Compound; Space group; System; Method; Remark; Result
bare Cu(111); -; "reaction Hf(NMe2)4 → Hf(NMe2)3* + NMe2* (Hf(NMe2)4 = tetrakis(dimethylamido)hafnium) at a full inhibitor layer of HCOOH (bound by HCOOH → CHO2* + ½ H2; 6.7 per nm²), 1.48 nm² cell, gas at 10 Pa"; transition-state theory on r²SCAN+rVV10; "not checked against measurements; a lower path may exist; the inhibitors move aside, over an unknown barrier; the product can fall back, so it assumes a further step that takes 1 s; with estimated vibrations"; "log10 of the net rate per site in s⁻¹, ignoring competing reactions (150 °C) -4.6; log10 of the net rate per site in s⁻¹, ignoring competing reactions (250 °C) -7.2; log10 of the net rate per site in s⁻¹, ignoring competing reactions (350 °C) -9.0"
the aqueous cleavage of the Si-N bond of SiF3-N(SiH3)2 (a cluster model of silicon nitride) by water (helped by NH4⁺); -; 3 further explicit waters, etchant at 1 mol/L, an alternative to the lowest path found, associative path; ωB97M-V/SMD//B3LYP-D4; "this method missed its lab check; ωB97M-V's Si-N barriers are far below those from measured etch rates"; Gibbs energy barrier at 25 °C (largest rise from the reactants or any minimum reached first) 40.1 kJ/mol
TiAl3; I4/mmm; lanthanum impurity atoms dissolved, rich limits from the elemental reference phases or the onset of spontaneous vacancy formation, neglecting secondary compound phases; r2SCAN; this method missed its lab check; "equilibrium activation energy of diffusion by Al vacancies, from its most stable site (Ti-rich) 2.76 eV; equilibrium activation energy of diffusion by Al vacancies, from its most stable site (Al-rich) 4.74 eV"
an adatom of K on free-standing monolayer 2H-MoTe2; -; -; HSE06; "depends on the cell's size; not checked against measurements"; binding energy of the free neutral atom to the sheet (positive if bound) 1.40 eV
gaseous InH3(PMe3); -; name: trihydrido(trimethylphosphine)indium; ωB97M-V//ωB97X-D3(BJ); -; "H 1s share of the orbital emptied by vertical ionization 63 %; In 5p share of the orbital emptied by vertical ionization 28 %; share of the orbital emptied by vertical ionization that lies outside the free atoms' occupied shells 4 %; root-mean-square radius of the orbital emptied by vertical ionization 1.8 Å"
β-Si3N4(0001) surface terminated with 6.0 NH2 and 6.0 NH per nm²; -; band of the antisymmetric Si-N stretch of NH bonded to two Si (one mode per cell) at the reacting site before the step N-H* + Hf(NMe2)4 → N-Hf(NMe2)3* + HNMe2, 1.5 nm² supercell; r²SCAN+rVV10; "such values missed their lab check in r2SCAN+rVV10; less sure, as it couples to atoms that were held"; harmonic wavenumber 949 cm-1
wurtzite ZnO with Mg on 50% of the cation sites; -; stress-free, one quasi-random Zn24Mg24O48 cell, single domain; PBEsol; not checked against measurements; "elastic constant C11 195 GPa; elastic constant C12 111 GPa; elastic constant C13 100 GPa; elastic constant C33 174 GPa; elastic constant C44 44 GPa"
substitutionally doped 2H-WS2 (P63/mmc, Ta on W, site fraction 12.5%, N_Ta = 2.3×10²¹ cm⁻³); -; bulk layered structure, periodically repeated neutral impurities, r2SCAN+rVV10 lattice of the pure host, spin-orbit coupling not included; HSE06 on r²SCAN+rVV10 geometries; not checked against measurements; "Fermi level below the valence band edge (undoped host with as many holes in rigid bands) 0.745 eV; density of states at the Fermi level (undoped host with as many holes in rigid bands) 9.6e+21 per eV per cm³"